Crystal & Symmetry & Case & Method & Remark & Result \\
\hline
La3CuSiS7 & P6_3, #173 & Mg atom occupying a La lattice site (MgLa) & r²SCAN with HSE06 band edges & further charges may be stable & transition level above valence band (0/-1) 0.61 eV; transition level below conduction band (0/-1) 2.06 eV \\
HgZnSe2 & Pna21 & (110) surface, ending in Hg over Se, from the bulk band edges & HSE06 & - & ionization potential 5.97 eV \\
MoO3-II & - & Mo self-interstitial (Mo_i) & r²SCAN+rVV10 with HSE06 band edges & further charges may be stable & unpaired electrons (charge -1) 1; unpaired electrons (charge -2) 0.00 \\
Y2AlCrO6 & P2_1/c, #14 & (1 0 -1) surface, terminated by 2 O, with O beneath, from the bulk band edges & r²SCAN+U & - & ionization potential 5.48 eV \\
ScInS2 & R-3m & (0001) surface, ending in half a plane of In over S & r²SCAN & - & tensile surface stress averaged over directions 0.3 N/m \\
CsSmS2 & R-3m, #166 & (10-14) surface, S-terminated, with CsSm beneath & r²SCAN+rVV10 & - & outer atoms move out from slab middle (S) -0.06 Å \\
Ga4SbAs3 & P-43m & (110) surface, ending in Ga2As2 over Ga2SbAs, from the bulk band edges & r²SCAN+rVV10 & - & electron affinity 4.46 eV \\
Hf2Ni12P7 & P-6 & - & r²SCAN & - & states at Fermi level with spin-orbit coupling 0.33 per eV per atom; cohesive energy with spin-orbit coupling 5.05 eV/atom \\
Cu2InSeS2 & Cc, #9 & (0 1 0) surface, CuS-terminated, with CuS beneath & r²SCAN & - & work function 5.73 eV \\
Sr2Ge2Se5 & P2_1/c, #14 & Sb atom occupying a Se lattice site (SbSe), at (0.1, 0.09, 0.94) on a 4e lattice site & r²SCAN+rVV10 with HSE06 band edges & - & emission width at 300 K (hole capture at charge -1) 0.29 eV \\
NZP-type SrZr4(PO4)6 & - & Sr-on-Zr antisite (SrZr), Wyckoff position 6c at (0, 0, 0.15) & HSE06 & further charges may be stable & transition level above valence band (-1/-2) 1.34 eV; transition level below conduction band (-1/-2) 5.07 eV \\
Al2CS & I-42d, #122 & C self-interstitial (C_i) & r²SCAN with HSE06 band edges & further charges may be stable & emission width at 300 K (hole capture at charge +1) 0.62 eV \\
ε-NiIn & P6/mmm & (0001) surface, ending in half a plane of In over Ni3In & r²SCAN & - & work function 4.22 eV \\
monoclinic HfO2 & P21/c & C on O's site next to interstitial F & r²SCAN & C_O–F_i(+3) can rearrange into a lower defect; C_O–F_i(+1) can rearrange into a lower defect; C_O–F_i can rearrange into a lower defect & transition level above valence band (+3/+1) 1.98 eV \\
CaRuZn & Imma & (001) surface, ending in 2 Zn over Ca & r²SCAN & - & work function 3.54 eV \\
Sr(SCN)2 & C2/c, #15 & hole self-trapping & r²SCAN & - & trapping energy 0.36 eV; level above valence band 1.16 eV; distortion energy 0.80 eV \\
ZnSiAs1.25P0.75 & I-42d, #122 & random solid solution & HSE06 & - & computed band gap with spin-orbit coupling 1.72 eV; computed gap bowing 0.36 eV \\
Mg2AsN3 & Cmc21 & As on Mg's site & r²SCAN with HSE06 band edges & further charges may be stable & transition level above valence band (+3/+1) 1.26 eV; transition level below conduction band (+3/+1) 2.84 eV; transition level above valence band (+1/0) 3.10 eV; transition level below conduction band (+1/0) 1.00 eV; transition level above valence band (0/-1) 3.17 eV; transition level below conduction band (0/-1) 0.93 eV \\
PbC12N4H10Br2 & P-1, #2 & C vacancy (VC), 2i site, fractional coordinates 0.09, 0.31, 0.88, in equilibrium with the competing phases the host would decompose into & r²SCAN+rVV10 with HSE06 band edges & From another starting structure this defect rearranged the whole cell, so a lower form exists, its energies are upper limits, and its levels may be wrong; Its formation energy is below zero at every Fermi level, so either the crystal takes up this defect in bulk, or a competing phase that would limit it isn't listed & formation energy with Fermi level in mid gap -0.16 eV \\
Au2(SeO3)2(SeO4) & Cmc2_1, #36 & Cu interstitial defect (Cu_i), at the chemical potentials of the host's decomposition phases & r²SCAN+rVV10 with HSE06 band edges & further charges may be stable & formation energy with Fermi level at valence band top (charge +2) -1.16 eV; formation energy with Fermi level at valence band top (charge +1) -0.20 eV \\
Li6Ho(BO3)3 & P21/c & Li vacancy, site 4e at 0.43 0.0 0.32, in the growth that favours it most & r²SCAN with HSE06 band edges & further charges may be stable & formation energy with Fermi level in mid gap -0.48 eV \\
Sr2CoTaO6 & Fm-3m & interstitial H & HSE06 & - & transition level above valence band (+1/0) 2.75 eV; transition level below conduction band (+1/0) 1.23 eV \\
NaUP3O11 & P2_1/c, #14 & (1 0 0) surface, terminated by 2 O, with O beneath, from the bulk band edges & r²SCAN & - & electron affinity 4.64 eV \\
Na4HgP2 & R-3m, #166 & Na-on-Hg antisite (NaHg) & r²SCAN+rVV10 with HSE06 band edges & further charges may be stable & emission width at 300 K (electron capture at charge 0) 0.30 eV \\